First-principles data

β-Ga2O3:Nb (C2/m) with [Nb] = 3.2×10²¹ cm⁻³ (8.33% of the Ga sites), periodic supercell, dopant charge state q = 0, site next to 6 O, undoped r2SCAN cell parameters, site point group m, SOC not included / TASK on r²SCAN geometries (remark: not checked against measurements; dopant states pin the Fermi level, so the carrier count is an estimate) / mean energy of the second-lowest majority-spin Nb d level in the conduction band (above the valence band edge): 5.21 eV / bottom of the second-lowest majority-spin Nb d level in the conduction band (above the valence band edge): 5.12 eV / top of the second-lowest majority-spin Nb d level in the conduction band (above the valence band edge): 5.35 eV / filling of the second-lowest majority-spin Nb d level in the conduction band: 0.0 % / share on Nb of the second-lowest majority-spin Nb d level in the conduction band: 81 %